[DD-PBE0] trigonal Mg2PbS3 (P3m1): computed band gap = 2.53 eV
[DFT (r2SCAN)] monoclinic AlPRb (C2/m): computed band gap = 0.90 eV
[evGW0@r2SCAN] tetragonal MnNa2Se4Si (P-4): computed band gap = 3.34 eV
[AM05] cubic BHf4N3 (Pm-3m): computed band gap = 0.00 eV
[DFT-PBEsol] orthorhombic AIS (AgInS2) (Ama2): computed band gap = 0.00 eV [experimental value: AgInS2 (phase not stated): band gap 1.9 eV (300 K, thermal gap)]
[SOGGA] La2ScNi9 (R-3m): computed band gap = 0.00 eV
[hybrid DFT (HSE06)] cubic Cs2F6InNa (Fm-3m): computed band gap = 7.76 eV
[hybrid DFT (HSE06)] rhombohedral Al6Si5 (R-3c), 5 GPa: computed band gap = 0.94 eV
[HSEsol] trigonal Mg4Nb2O9 (P-3c1): computed band gap = 5.31 eV
[PBEsol+DMFT] rhombohedral Al3NiS6 (R-3): computed band gap = 0.00 eV
[hybrid DFT (HSE06)] Rb2KAu3Bi2 (R-3m): computed band gap = 1.47 eV
[DFT (LDA)] triclinic C14H12O8S4 (P-1): computed band gap = 0.70 eV
[hybrid DFT (HSE06)] tetragonal CdPbRb2Te4 (I-42m): computed band gap = 0.86 eV
[DFT-PBEsol] tetragonal AgMnSi (P4/nmm): computed band gap = 0.00 eV
[evGW0@r2SCAN] orthorhombic Ag2CdS4Sn (Ama2): computed band gap = 0.90 eV
[HSE06+D3(BJ)] triclinic C8H28F6N2O4V2 (P-1): computed band gap = 4.51 eV